compound & symmetry & system & functional & remark & result \\
\hline
RhPtAl$_{2}$ & P4/mmm & (110) face, 8.8 Å thick film & PBEsol & - & density of states within about 0.2 eV of the Fermi energy 0.326 states/eV per atom \\
VS$_{2}$ & P$\bar{3}$m1 & - & LDA & - & density of states within about 0.2 eV of the Fermi energy 0.654 states/eV per atom; mean Fermi speed 3.589 10⁵ m/s \\
MgLuLi2 & Fm-3m & - & WC & - & density of states within about 0.2 eV of the Fermi energy 1.138 states/eV per atom; mean Fermi speed 3.081 10⁵ m/s \\
bcc W & - & (110) face, 6.7 Å thick film & PBEsol & - & density of states within about 0.2 eV of the Fermi energy 0.855 states/eV per atom \\
rock-salt LaAs & Fm-3m & (001) surface, 9.2 Å film & PBEsol & doubtful & density of states within about 0.2 eV of the Fermi energy 0.053 states/eV per atom \\
Si$_{2}$CGe & R3m & (11$\bar{2}$0) face, 5.0 Å thick film & PBE & doubtful & density of states within about 0.2 eV of the Fermi energy 0.316 states/eV per atom \\
CaPd2As2 & I4/mmm & (100) surface, 4.3 Å film & LDA & - & density of states within about 0.2 eV of the Fermi energy 0.398 states/eV per atom \\
IrNiGeSi & Pmn2$_{1}$ & (100) face, 5.3 Å thick film & WC & - & density of states within about 0.2 eV of the Fermi energy 0.497 states/eV per atom \\
CuAl3 & P-3m1 & (10-10) surface, 7.3 Å film & WC & - & density of states within about 0.2 eV of the Fermi energy 0.318 states/eV per atom \\
TlAuP2 & R3m & (11-20) surface, 6.1 Å film & r²SCAN & - & density of states within about 0.2 eV of the Fermi energy 0.332 states/eV per atom \\
Ti5MoN6 & C2/m & (100) surface, 8.9 Å film & PBEsol & - & density of states within about 0.2 eV of the Fermi energy 0.477 states/eV per atom \\
PtNi3 & C2/m & (100) surface, 12.7 Å film & PBEsol & - & density of states within about 0.2 eV of the Fermi energy 1.723 states/eV per atom; spin polarization P close to the Fermi level -77.91 %; highest spin magnetic moment among all atomic sites 0.745 μ_B \\